Computed values

Crystal; Space group; Method; Remark; Energy of mixing ΔE_mix (reference states: RhPdZnGa and RhPdZnIn, both in space group P4mm) [meV per atom]
Rh3Pd3Zn3In2Ga; Cmm2; HSEsol; doubtful: the cell and its end members may not have kept one structure; 17.48